Formula, Symmetry, Case, Functional, Remark, ¹¹⁵In isotropic hyperfine constant [MHz], ¹¹⁵In anisotropic HF coupling A_aniso (A∥ = A_iso + 2A_aniso) [MHz]
bixbyite In2O3, "Ia-3, No. 206", "Si_{In}-N_{O} pair, charge +3, spin 1/2, on the In site with 6 O at a mean 2.19 Å, about C1 symmetry, nucleus: In with 5 O at 2.12 to 2.15 Å, 3.0 Å from the atom with the most spin", DD-PBE0 on HSE06 geometries, the isotropic part lacks core polarization, -14.3, 0.85